DFT results

Crystal; Space group; Functional; Result
Li3BiZn2O6; #70; r2SCAN+rVV10; computed E_g 1.84 eV
LiHg2InTe4; I-42m; r2SCAN+rVV10; formation energy -0.45 eV atom⁻¹
Bi2SeS2; #150; rev-vdW-DF2; "interlayer sliding barrier 0.54 meV/Å^2; interlayer sliding barrier (at the harder gap if there are two) 0.64 meV/Å^2"
CsCo20As6; #65; r²SCAN; computed E_g 0.00 eV